First-principles data

Calculations on the (100) surface of Pt2Ge5 (C2/c) with DFT (r2SCAN) yield a γ_surf of 0.44 J/m2.
Calculations on Ti7WRu6(21-30) (R-3) with DFT (r2SCAN) yield a WF of 3.84 eV.
With DFT (r2SCAN), we obtain for a neutral Se vacancy in Li4Mg2SiSe2 (P-3m1) a change in net magnetic moment per vacancy of 0.00 μ_B.
With DFT (r2SCAN), we obtain for HfTi14Sn4TcO40 (P-1) a bulk modulus B0 of 194 GPa.
Calculations on Ba3NTe (Cmcm) with DFT (r2SCAN) yield an E_f of -1.13 eV/atom.
With DFT (r2SCAN), we obtain for the (311) surface of R-Nb2O5 (C2/m) an IP of 8.86 eV. Measurements on Nb2O5 (phase not stated) find an ionisation energy of 7.79 eV.
Calculations on Li6PbCd2O6 (R-3) with DFT (r2SCAN) yield an elastic shear modulus of 53 GPa and a tensile modulus of 134 GPa.
With DD-r²SCANH with spin-orbit coupling, we obtain for Na3CuSe2 (R-3c) an excess of the smallest direct bandgap over the fundamental bandgap at the DD-r2SCANH level of 0.62 eV.
Calculations on the (21-1) surface of La2TiVO6 (P21/c) with DFT (r2SCAN) yield a WF of 2.88 eV.
With DFT (r2SCAN), we obtain for Ca2NiSi3 (Pmmn) an E_f of -0.59 eV/atom.
With DFT (r2SCAN), we obtain for Al38VN39 (P31m) an elastic shear modulus of 129 GPa.
Calculations on the (100) surface of Y3As5O12 (I-43m) with DFT (r2SCAN) yield a γ_surf of 0.73 J/m2.
Calculations on ThRu2Si2 (I4/mmm) with DFT (r2SCAN) yield a crystallographic density Dx of 9.44 g cm⁻³, a formation energy with respect to competing phases of -163 meV atom⁻¹, an atomization energy per atom of 6.56 eV/atom and an electronic density of states at the Fermi level N(EF) of 0.44 per eV per atom.
With hybrid DFT (HSE06), we obtain for Si2C2H (P3m1) a computed smallest direct band-gap energy Eg,dir of 4.01 eV.
Calculations on Nb3VO6(SO4)4 (P2) with r²SCAN+rVV10 yield an E_f of -2.03 eV/atom.
With DFT (r2SCAN), we obtain for Hf2Zr3Ge5 (I4/mmm) an average volume per atom of 20.2 Å^3/atom.
With hybrid DFT (HSE06), we obtain for Pb15NiS32 (P1) (spin-restricted) a crystallographic density Dx of 6.09 g cm⁻³.
With r²SCAN+rVV10, we obtain for NaNbTe2(10-13) (P6_3/mmc) (remark: perhaps lowered by a distortion) a γ_surf of 0.69 J/m2.
With DFT (r2SCAN), we obtain for calcium oxide (P6_3/mmc) an electron density-of-states effective mass of 1.66 m_0, a m*_DOS,h of 2.49 m_0, a minimum energy separation to the next conduction band for states near the CBM of 0.60 eV, a m*e along the lightest axis of 0.70 m_0, a m*e along the heaviest axis of 0.79 m_0 and an absolute CBM offset between spin channels of 0.00 eV. In the lab, CaO (phase not stated) shows an electron mass of 0.68 m_e (700 to 800 K, polaron, Hall mobility).
With DFT (PBEsol), we obtain for indium tungstate (P2_13) a bulk modulus B0 of 40 GPa.
Calculations on ZnGaSbTe (R3m) with r²SCAN+rVV10 yield a crystallographic density Dx of 5.63 g cm⁻³ and an atomization energy per atom of 2.85 eV/atom.
Calculations on ZnAlSbTe (Cc) with an optimally tuned hybrid (PBE-based, with a spin-orbit correction) yield a computed energy difference ΔEg between the smallest direct and fundamental band gaps using the optimally tuned (OT) hybrid of 0.05 eV.
With DFT (r2SCAN), we obtain for Re2C(10-13) (P6_3/mmc) a WF of 4.98 eV.
With DFT (r2SCAN), we obtain for Si7C6 (P-4m2) an E_f of -0.21 eV/atom.